DFT results

1. Pt3Ni4 (11-20) surface in No. 160, slab thickness = 4.0 Å: PET-OMat-S (machine-learned potential) surface energy σ 2.10 J/m^2
2. ordered In0.2Ga0.8As (010) surface in No. 8, slab thickness = 8.1 Å: r2SCAN+D3(BJ) (remark: doubtful: it includes the strain energy of another functional's geometry) surface energy σ 0.79 J/m^2
3. Pt2Cu (001) surface in No. 63, slab thickness = 9.7 Å: MEAM (force field) surface energy σ 2.09 J/m^2
4. CsRbH2Cl4 in I422, (100) surface, 3.6 Å film: r2SCAN+SOC (remark: doubtful: it includes the strain energy of another functional's geometry) surface energy σ 0.15 J/m^2
5. MgPbSnSe3 in P3m1, (11-20) surface, 6.2 Å film: r2SCAN surface energy σ 0.47 J/m^2
6. YTlSSe (11-20) surface in No. 186, slab thickness = 8.0 Å: r2SCAN surface energy σ 0.61 J/m^2
7. Sc2SbSe in P-6m2, (11-20) surface, 5.9 Å film: r2SCAN surface energy σ 1.05 J/m^2
8. Zn3Se2Te in I-4m2, (100) surface, 4.1 Å film: HSE06 surface energy σ 0.24 J/m^2
9. MgCN2 (110) surface in No. 122, slab thickness = 12.6 Å: PBEsol (remark: doubtful: the cells may differ in a second way, such as a distortion that only some of them made, so their differences needn't come from the stated change) surface energy σ 0.31 J/m^2
10. AgF2H (11-20) surface in No. 166, slab thickness = 9.2 Å: r2SCAN surface energy σ 0.25 J/m^2
11. RbSb2 (110) surface in No. 12, slab thickness = 4.0 Å: r2SCAN surface energy σ 0.31 J/m^2
12. RbKCd2As2 in P-3m1, (11-20) surface, 11.3 Å film: mBEEF (remark: doubtful: it includes the strain energy of another functional's geometry) surface energy σ 0.41 J/m^2
13. ZrTi3Nb3 in P21/m, (010) surface, 11.8 Å film: MACE-MPA-0 (machine-learned potential) surface energy σ 1.71 J/m^2
14. Y5PdIn4 (110) surface in No. 123, slab thickness = 9.9 Å: HISS (remark: doubtful: it includes the strain energy of another functional's geometry) surface energy σ 0.95 J/m^2
15. Pd8In (110) surface in No. 139, slab thickness = 5.9 Å: PET-OMAD-S (machine-learned potential) surface energy σ 1.77 J/m^2
16. AgCu4 (100) surface in No. 129, slab thickness = 10.8 Å: r2SCAN (remark: doubtful: this method may have relaxed the cell to another structure than the given one) surface energy σ 1.55 J/m^2
17. Ti2Te (101) surface in No. 139, slab thickness = 13.0 Å: PET-MAD-S 1.6 (machine-learned potential) surface energy σ 1.65 J/m^2
18. Ca5Pd2 (001) surface in No. 15, slab thickness = 11.3 Å: LDA (remark: doubtful: it includes the strain energy of another functional's geometry) surface energy σ 0.81 J/m^2
19. Ca5MnP4 (010) surface in No. 8, slab thickness = 8.1 Å: r2SCAN (remark: not the ground state) surface energy σ 1.10 J/m^2
20. Zr2Ta2WC5 (100) surface in No. 12, slab thickness = 9.2 Å: r2SCAN+SOC (remark: doubtful: it includes the strain energy of another functional's geometry) surface energy σ 3.30 J/m^2
21. MgTiO3 (100) surface in No. 2, slab thickness = 10.0 Å: rigid-ion Morse (force field) surface energy σ 0.78 J/m^2
22. Fe4CoGa2 (0001) surface in No. 166, slab thickness = 11.6 Å: PET-OMat-S (machine-learned potential) surface energy σ 2.51 J/m^2
23. ZrAg4 in Immm, (001) surface, 21.8 Å film: SevenNet-0 (machine-learned potential) surface energy σ 0.95 J/m^2
24. TaWMo (100) surface in No. 107, slab thickness = 12.7 Å: HSE06 (remark: doubtful: it includes the strain energy of another functional's geometry) surface energy σ 4.05 J/m^2
25. GaB3N3P (11-20) surface in No. 156, slab thickness = 5.8 Å: rev-vdW-DF2 (remark: doubtful: it includes the strain energy of another functional's geometry) surface energy σ -0.46 J/m^2
26. TaPt (110) surface in No. 129, slab thickness = 14.2 Å: EAM (force field) surface energy σ 1.98 J/m^2
27. ThIrBi in F-43m, (110) surface, 4.8 Å film: PET-MAD-S 1.6+D3(BJ) (machine-learned potential) surface energy σ 1.21 J/m^2
28. CaB2C2 (100) surface in No. 140, slab thickness = 5.3 Å: PBEsol surface energy σ 2.61 J/m^2
29. SrAuSbTe3 (010) surface in No. 11, slab thickness = 4.4 Å: HSE06 surface energy σ 0.25 J/m^2
30. Pb2O3 in Pnma, (001) surface, 11.7 Å film: PBEsol (remark: doubtful: the cells may differ in a second way, such as a distortion that only some of them made, so their differences needn't come from the stated change) surface energy σ 0.63 J/m^2
31. Y2Pt2Bi (100) surface in No. 127, slab thickness = 7.9 Å: PET-OMAD-S (machine-learned potential) surface energy σ 1.21 J/m^2
32. BaMgAg2In in I-4m2, (100) surface, 4.5 Å film: HSE06 (remark: doubtful: it includes the strain energy of another functional's geometry) surface energy σ 0.65 J/m^2